First-principles data

Ba<sub>5</sub>SrCa<sub>5</sub> (P-6m2) was studied in r²SCAN, where its electron count per formula unit in the interstitial region equals 0.18.